DFT results

formula & symmetry & system & method & remark & result \\
\hline
Ba2CuGeSi2 & Fmmm & - & MS-B86bl & - & average DOS within approximately ±0.4 eV of the Fermi level 0.319 states/eV per atom \\
Pt3Ag2 & - & (0001) film, about 12 Å thick, with Ru for the outermost Pt & HSE12s & - & theoretical VBM–CBM gap 0.0 eV \\
anticotunnite lithium oxide & - & chromium substituting for lithium (CrLi) (3-fold site), 1 of 32 replaced & LAK & - & net spin magnetisation per cell 5 Bohr magnetons; highest spin magnetic moment among all atomic sites 4.324 Bohr magnetons \\
Co2PdSi2 & P4/mbm & Ge substituting for Si, 1 in 12 & DFT-PBEsol & - & average DOS within approximately ±0.4 eV of the Fermi level 0.551 states/eV per atom \\
AuCaZn$_3$(100) & I4mm & 4.1 Å thick layer & WC & doubtful: it includes the strain energy of another functional's geometry & specific surface energy 1.2 J/m^2 \\
NbV2Ru6Zn3 & Immm & - & PET-OMAD-S (machine-learned potential) & - & K$_0$ 230 GPa \\
AuCa$_2$Ge$_4$Pt$_3$ & P$\bar{4}$m2 & neutral vacant germanium site (VGe) (site 2 of 3), supercell size: 30 atoms & DFT-r2SCAN & - & average nearest-neighbor outward relaxation at the defect site 0.060 angstrom; largest displacement magnitude among host-lattice atoms 0.170 angstrom \\
B$_3$V & C2/m & neutral vacant boron site (Va$_\text{B}$) (3-fold site), supercell size: 24 atoms & DFT-r2SCAN & - & average nearest-neighbor outward relaxation at the defect site -0.009 angstrom; largest displacement magnitude among host-lattice atoms 0.068 angstrom \\
Sr2Cu4GeAs3 & P-4m2 & neutral As interstitial, 30-atom cell, from the pure elements & DFT-PBEsol & - & defect formation enthalpy ΔH$_f$ 2.9 eV \\
ordered Sn$_{0.2}$Ge$_{0.8}$S$_{0.8}$Se$_{0.2}$ & Cm & neutral vacant sulfur site (VS) (site 4 of 4), supercell size: 30 atoms, reference: pure elements & revTPSS & doubtful: it includes the strain energy of another functional's geometry & defect formation enthalpy ΔH$_f$ 1.7 eV \\
InNiY(10$\bar{1}$0) & P$\bar{6}$2m & 12.7 Å thick layer & DFT-r2SCAN & - & E$_{vac}$ − E$_F$ 3.3 eV \\
Hf$_4$In$_5$Zn$_2$ & P2/m & - & PET-OMat-S (machine-learned potential) & - & Θ$_D$ (elastic) 261.3 K \\
orthorhombic tungsten phosphide & - & - & DFT-PBEsol & - & average DOS within approximately ±0.4 eV of the Fermi level 0.458 states/eV per atom \\
BaCaSb & P4/nmm & - & r2SCAN+SOC & - & average DOS within approximately ±0.4 eV of the Fermi level 1.119 states/eV per atom \\
CdO (cadmium oxide) & - & (10$\bar{1}$0) surface slab, ca. 13 Å thick, outermost oxygen exchanged for tellurium & HSEsol & - & theoretical VBM–CBM gap 0.0 eV \\
GaPtSc & Pnma & tantalum substituting for scandium (TaSc), 1 of 8 replaced & MACE-MPA-0 (machine-learned potential) & - & substitution energy E$_{sub}$ 1.7 eV \\